Calculated properties

| Crystal | Symmetry | System | Theory | Result |
|---|---|---|---|---|
| tetragonal K₂S | P4₂/mnm | - | GGA-PBEsol | calculated VBM–CBM gap 1.52 eV |
| rhombohedral Sn₃AsO₄F₃ | R3 | at the lattice parameters of Sn₃PO₄F₃ | GGA-PBEsol | static dielectric constant 19.5 |
| hexagonal Pd₂Si₃ | P6₃/mmc | +2.4% [0001] uniaxial strain | GGA-PBEsol | DOS near EF (about ±0.2 eV) 0.292 states/eV per atom; ΔE vs. the undeformed cell 5.558 meV per atom; uniaxial stress σ (positive in tension) 4.255 GPa |
| BaLaIn2 | P4/mmm | - | GGA-PBEsol | formation energy -0.47 eV atom⁻¹ |